formula; symmetry; method; result
Nb3Ru4Zn; I4/mmm, #139; r2SCAN; "free-carrier plasma energy without interband screening 3.11 eV; minimum unscreened plasma energy over polarizations 2.04 eV; lowest plasmon energy ħω_pl 13.25 eV; solar energy absorption of an opaque layer 41 %; visible light transmittance of a 10 nm film 10 %; hyperbolic window width 0.00 eV"
Ti3Ni2Ir2; C2/m, #12; r2SCAN; "free-carrier plasma energy without interband screening 2.91 eV; minimum unscreened plasma energy over polarizations 2.78 eV; lowest plasmon energy ħω_pl 13.52 eV; solar energy absorption of an opaque layer 40 %; visible light transmittance of a 10 nm film 14 %; hyperbolic window width 0.00 eV"
HfCuAu4; C2/m, #12; r2SCAN; "free-carrier plasma energy without interband screening 5.15 eV; minimum unscreened plasma energy over polarizations 4.48 eV; solar energy absorption of an opaque layer 45 %; visible light transmittance of a 10 nm film 32 %; hyperbolic window width 0.00 eV; interband ε2 averaged over 800–2500 nm 22"
Rh2CuAl; Fm-3m, #225; r2SCAN; "free-carrier plasma energy without interband screening 6.01 eV; lowest plasmon energy ħω_pl 19.27 eV; LSPR quality factor −ε′/ε″ (λ = 633 nm) 0.14; solar energy absorption of an opaque layer 37 %; visible light transmittance of a 10 nm film 25 %; interband ε2 averaged over 800–2500 nm 26"
Ta4CoGe; P4/mcc, #124; r2SCAN; "free-carrier plasma energy without interband screening 2.24 eV; minimum unscreened plasma energy over polarizations 2.08 eV; lowest plasmon energy ħω_pl 20.53 eV; solar energy absorption of an opaque layer 45 %; visible light transmittance of a 10 nm film 18 %; hyperbolic window width 0.00 eV"
BaCuZnGa2; I-4m2, #119; r2SCAN; "free-carrier plasma energy without interband screening 4.74 eV; minimum unscreened plasma energy over polarizations 4.66 eV; lowest plasmon energy ħω_pl 11.67 eV; LSPR quality factor −ε′/ε″ (λ = 633 nm) 0.34; solar energy absorption of an opaque layer 40 %; visible light transmittance of a 10 nm film 31 %"
BaCu5Ga7; Imm2, #44; r2SCAN; "free-carrier plasma energy without interband screening 5.04 eV; minimum unscreened plasma energy over polarizations 4.89 eV; lowest plasmon energy ħω_pl 13.14 eV; LSPR quality factor −ε′/ε″ (λ = 633 nm) 0.47; solar energy absorption of an opaque layer 30 %; visible light transmittance of a 10 nm film 15 %"
Zr2Se; C2/m; r2SCAN; "free-carrier plasma energy without interband screening 2.02 eV; minimum unscreened plasma energy over polarizations 1.49 eV; lowest plasmon energy ħω_pl 18.24 eV; LSPR quality factor −ε′/ε″ (λ = 633 nm) 0.01; solar energy absorption of an opaque layer 50 %; visible light transmittance of a 10 nm film 33 %"
TiTaPdAu; P4mm; r2SCAN; "free-carrier plasma energy without interband screening 4.30 eV; minimum unscreened plasma energy over polarizations 3.20 eV; lowest plasmon energy ħω_pl 13.19 eV; solar energy absorption of an opaque layer 44 %; visible light transmittance of a 10 nm film 17 %; hyperbolic window width 0.00 eV"
Cu8AlSi2; Immm, #71; r2SCAN; "free-carrier plasma energy without interband screening 6.18 eV; minimum unscreened plasma energy over polarizations 5.61 eV; lowest plasmon energy ħω_pl 17.40 eV; LSPR quality factor −ε′/ε″ (λ = 633 nm) 0.80; solar energy absorption of an opaque layer 31 %; visible light transmittance of a 10 nm film 33 %"
HfMoAl; Pnma, #62; r2SCAN; "free-carrier plasma energy without interband screening 3.56 eV; minimum unscreened plasma energy over polarizations 2.69 eV; lowest plasmon energy ħω_pl 18.46 eV; solar energy absorption of an opaque layer 44 %; visible light transmittance of a 10 nm film 22 %; hyperbolic window width 0.00 eV"
CaY3Ag4; P4/mmm, #123; r2SCAN; "free-carrier plasma energy without interband screening 4.72 eV; minimum unscreened plasma energy over polarizations 4.45 eV; lowest plasmon energy ħω_pl 11.23 eV; LSPR quality factor −ε′/ε″ (λ = 633 nm) 0.88; solar energy absorption of an opaque layer 36 %; visible light transmittance of a 10 nm film 55 %"